Computed values

| formula | space group | method | remark | mixing enthalpy with respect to Cm Pb2Sn4S4TeSe and Cm Ge2Sn4S4TeSe [meV atom⁻¹] |
|---|---|---|---|---|
| PbGeSn4S4TeSe | Cm | HSE06 | doubtful: it includes the strain energy of another functional's geometry | -9.675 |